According to r²SCAN, Cu1 Ge4 Hf4 (C2/m, monoclinic) has a compression modulus of 144 GPa.